Simulation summary

- NbSi$_{2}$O$_{6}$ (P$\bar{3}$1m, No. 162), under uniaxial strain of +0.75% in the [0001] direction: SCAN+rVV10 density of states within about 0.2 eV of the Fermi energy 0.632 states/eV per atom, energy relative to the unstrained structure 0.519 meV/atom, σ (uniaxial, tension positive) 2.446 GPa
- Ga3BP4 (I-42m), Fmm2 order: DFT (PBEsol) E − E(P$\bar{4}$m2 ordering) -56.84 meV/atom